First-principles data

Q: What does RPBE give for Sn diffusion along the Σ3 (111)[1-10] symmetric tilt grain boundary in fcc Rh (remark: the same calculation in r2SCAN missed its lab check)?
A: The diffusion activation energy along [1$\bar{1}$0], including any defect formation is 2.85 eV, the diffusion activation energy along [11$\bar{2}$], including any defect formation is 2.85 eV, the activation energy in the easiest direction minus the bulk value is -0.32 eV and the activation enthalpy of s·δ·D$_{gb}$ relative to volume diffusion, lowest-energy direction is -0.34 eV.

Task: estimate the DFT (PBEsol) result for Mn diffusion along the coincidence interface of Cu(001) with TiN(001) (commensurate 13:9 interface supercell, rotated 33.7°, TiN strained 1.5%/1.5%) (remark: the same calculation in r2SCAN missed its lab check; an idealized interface; may depend on the cell's width).
Answer: diffusion activation energy along [110], including any defect formation 1.76 eV, diffusion activation energy along [$\bar{1}$10], including any defect formation 1.76 eV, activation energy in the easiest direction minus the bulk value -0.27 eV and activation enthalpy of s·δ·D$_{gb}$ relative to volume diffusion, lowest-energy direction -0.80 eV